DFT results

We ran HSE06 hybrid DFT on V(O)-Ti(Hf) in ferroelectric orthorhombic HfO₂ (charge -2, spin 1, on the O site with 4 Hf at a mean 2.18 Å, about C1 symmetry, nucleus: O with 3 Hf at 2.02 to 2.15 Å, 3.5 Å from the atom with the most spin) (remark: the electron may be partly the host's own) and found that its ¹⁷O HFC principal value Aii (lowest in magnitude) is -2.03 MHz, its oxygen-17 hyperfine interaction tensor eigenvalue with the middle absolute value is -2.13 MHz, its ¹⁷O principal hyperfine coupling constant (largest in magnitude) is -4.74 MHz and its core-polarization contribution to the ¹⁷O isotropic hyperfine coupling constant is 0.56 MHz.